* Mo3Te2O15 (Cc, #9): r2SCAN ΔE_f -1.6 eV per atom
* LiRuIn2 (F-43m, #216): r2SCAN ΔE_f 0.1 eV per atom